Calculated properties

At the r2SCAN level, MgIr2Al (Fm-3m) shows a ΔH_f of -0.8 eV/atom. At the PBEsol level, CaMgIn2 (Fm-3m) shows a mass per unit volume of 4.98 g/cm^3 and a DOS at the Fermi level of 0.28 per eV per atom.